## monoclinic BaSeS [Cc]
DFT-PBE results
unit-cell parameter a: 9.522 Å
unit-cell parameter b: 4.913 Å
unit cell dimension c: 9.283 Å
crystallographic density D_x: 4.296 g/cm^3
mean NN distance: 2.600 Å
conventional unit cell angle β: 117.8 deg

## monoclinic Ge4S2SeTe [Pm], P-on-S substitution (site 2 of 2), 25% P doping
rev-vdW-DF2 results
unit-cell parameter a: 4.290 Å
unit-cell parameter b: 3.838 Å
unit cell dimension c: 11.32 Å
mean dopant–neighbour distance over the 3 closest atoms: 2.445 Å
volume change per atom: -1.084 %

## pseudocubic CdIn2Se4, Al-on-Cd substitution, doped at 1 in 4, biaxially strained by +1% in the (001) plane
DFT-PBEsol results
unit-cell parameter a: 5.840 Å
unit cell dimension c: 5.775 Å
mean dopant–neighbour distance over the 4 closest atoms: 2.426 Å
volume change per atom: -1.269 %

## orthorhombic Y2CN3Br [Cmmm], O-on-N substitution (next to 4 Y), 1 in every 12 substituted
DFT-PBE results
unit-cell parameter a: 9.212 Å
unit-cell parameter b: 13.23 Å
unit cell dimension c: 3.755 Å
mean dopant–neighbour distance over the 4 closest atoms: 2.256 Å
volume change per atom: -0.016 %

## trigonal Mg2H2O3 [P-3m1]
PBE+D3(BJ) results
unit-cell parameter a: 3.060 Å
unit cell dimension c: 7.253 Å
crystallographic density D_x: 2.785 g/cm^3
mean NN distance: 1.448 Å
mean layer spacing: 7.253 Å

## monoclinic K3SbO4 [P2/c], Na-on-K substitution (site 2 of 3), 1 in every 12 substituted
DFT-PBEsol results
unit-cell parameter a: 6.493 Å
unit-cell parameter b: 7.256 Å
unit cell dimension c: 5.659 Å
mean dopant–neighbour distance over the 6 closest atoms: 2.573 Å
volume change per atom: -2.095 %

## monoclinic ZnTiAs2S8 [C2]
r2SCAN+D3(BJ) results
unit-cell parameter a: 10.93 Å
unit-cell parameter b: 8.038 Å
unit cell dimension c: 6.100 Å
conventional unit cell angle β: 90.85 deg

## monoclinic Hf3Zr2S9Se [Cm], I-on-S substitution (site 4 of 9), 1 in every 18 substituted
rVV10 results
unit-cell parameter a: 32.09 Å
unit-cell parameter b: 3.697 Å
unit cell dimension c: 6.040 Å
mean dopant–neighbour distance over the 3 closest atoms: 2.997 Å
volume change per atom: 2.889 %

## beta′-MoO3 [P21/c], W-on-Mo substitution (site 2 of 2), 1 in every 8 substituted
DFT-PBEsol results
unit-cell parameter a: 7.345 Å
unit-cell parameter b: 7.589 Å
unit cell dimension c: 10.71 Å
mean dopant–neighbour distance over the 6 closest atoms: 1.934 Å
volume change per atom: -0.076 %

## monoclinic YInSc2Al2N6 [C2]
DFT-PBE results
unit-cell parameter a: 5.551 Å
unit-cell parameter b: 9.535 Å
unit cell dimension c: 5.548 Å
crystallographic density D_x: 5.232 g/cm^3
mean NN distance: 2.141 Å
mean interatomic distance between aluminum and its 6 nearest neighbouring atoms: 2.176 Å

## trigonal Hf2ZrSe6 [P-3m1], Ta-on-Zr substitution, 1 in every 4 substituted
PBE+D3(BJ) results
unit-cell parameter a: 3.695 Å
unit cell dimension c: 18.22 Å
mean dopant–neighbour distance over the 6 closest atoms: 2.615 Å
volume change per atom: -1.451 %

## InTe, sheet
DFT-PBEsol results
unit-cell parameter a: 4.288 Å
unit-cell parameter b: 6.041 Å
mean NN distance: 2.810 Å
vertical height h between the lowest and highest atoms: 3.728 Å
mean interatomic distance between tellurium and its 3 nearest neighbouring atoms: 2.862 Å